Ga₃RuSc₃Ge₂ [P31m] by r2SCAN meta-GGA => density of states within about 0.4 eV of the Fermi level 0.268 states/eV per atom
PtNi12Sb3 [P4/mmm], Zn substituting for Ni (site 5 of 5), 8.33% Zn by DFT (PBEsol) => density of states within about 0.4 eV of the Fermi level 1.076 states/eV per atom
ordered InP₀.₇₅As₀.₂₅ (11-20) [P3m1], t_film = 8.4 Å by SOGGA => ionization potential 5.24 eV
MoRuAl4 [Cmmm] by PET-OMAD-S (machine-learned potential) => lowest optical phonon at the zone centre (negative if imaginary) 60.17 cm⁻¹